Computed values

crystal	system	functional	remark	nuclear quadrupole interaction constant C_Q(¹¹⁵In) [MHz]
a-InGaZnO4 obtained at a quenching rate of 270 K ps⁻¹	In atom (bonded to 5 O at 2.07 to 2.23 Å), quenched sample no. 4, free of defects	HSE06 on r2SCAN geometries	such values missed their lab check, which had only other elements; a learned potential made the glass; the sign means little, as η is near 1	-121